DFT results

Mn substituting for Co (site 2 of 3) in RuCo5Cu2 (P-6m2) (20% Mn) was studied in PBEsol+DMFT, where its largest lasting moment of a d shell in the paramagnet equals 0.724 μB and its largest instantaneous moment of a d shell equals 2.220 μB.
the MnPt<sub>6</sub>Ni<sub>5</sub> (001) surface (P2/m, #10) (film thickness 6.5 Å) was studied in PBEsol+DMFT, where its largest lasting moment of a d shell in the paramagnet equals 3.889 μB and its largest instantaneous moment of a d shell equals 4.003 μB.
MnCo5Ga4 (P4/mmm) was studied in PBEsol+DMFT, where its largest lasting moment of a d shell in the paramagnet equals 3.440 μB and its largest instantaneous moment of a d shell equals 3.623 μB.
Within PBEsol+DMFT, Pt<sub>Co</sub> in L21 TiCo<sub>2</sub>Al (1-in-16 replacement) is found to have a largest lasting moment of a d shell in the paramagnet of 0.435 μB and a largest instantaneous moment of a d shell of 1.584 μB.